Calculated properties

(11-20) CuPt-ordered InP0.5As0.5 surface, 6.3 Å film; r²SCAN; electron affinity: 4.4 eV
NiCl2 in P63mc, two-dimensional (2D) nanosheet, 1 layer; HISS; electron affinity: 3.7 eV